DFT results

Formula, Case, Theory, Remark, Result
"alpha-cristobalite SiO2 (101) surface, single silanol coverage 4.9 /nm²", "reaction O-MoCl4* + HCOOH → O-MoCl3(O2CH)* + HCl (co-reactant's ligand exchange; following O-H* + MoCl5 → O-MoCl4* + HCl; the grafted Mo is bonded to one O of the surface), A = 1.63 nm² per surface cell", HSE06-D3(BJ)//r2SCAN+rVV10 with a ωB97M-V cluster correction, not checked against measurements, "adsorption energy prior to reaction, negative for binding -0.88 eV; ΔE_rxn from the separated reactants to the adsorbed products, prior to desorption -0.13 eV"
Si(111) with one F bonded to every outermost Si atom, "etch step (*Si)3Si• + CCl4(g) → (*Si)3SiCl + CCl3(g) (the dangling bond taking Cl from CCl4), surface area of 1.15 nm² per cell", HSE06-D3(BJ)//r2SCAN+rVV10 with a ωB97M-V cluster correction, not checked against measurements, "pre-reaction adsorption energy, negative for a bound state -0.47 eV; net reaction energy including product desorption, relative to the separated reactants -1.30 eV; ΔE_rxn (separated reactants → adsorbed products, before desorption) -1.58 eV; product desorption energy 0.28 eV"